- dimerized Si(100)-(2×1) with one terminal Si-H bond per dimer atom, etch step (*Si)2(*SiH)SiH + H(g) → (*Si)2SiH2 + *SiH (H• breaking the Si-Si dimer bond; doped with P; P in place of a subsurface Si, two bonds from the site), 1.18 nm² cell: r2SCAN+rVV10 (remark: for very heavy doping, and the dopant's effect is uncertain by about 0.1 eV) change in outward dipole moment per cell from the initial surface to the adsorbed products -0.25 e Å